First-principles data

Si-terminated C49-TiSi2(021) (unit cell with a < c < b) with an adsorbed layer of CH3CH(CH3)O, in-plane cell area 1.36 nm²
functional: RPBE//rev-vdW-DF2
remark: not checked against measurements; a forced packing, past saturation; may be far too high, as forms that rebuild the surface were set aside
mean formation energy per adsorbate (7.4 per nm², against CH4(g), H2O(g) and H2(g)): 3.83 eV

NH adsorbed on Ru(10-15), in-plane cell area 1.35 nm²
functional: rev-vdW-DF2
remark: at best metastable in rev-vdW-DF2
mean formation energy per adsorbate (15.5 per nm², against NH3(g) and H2(g)): 0.17 eV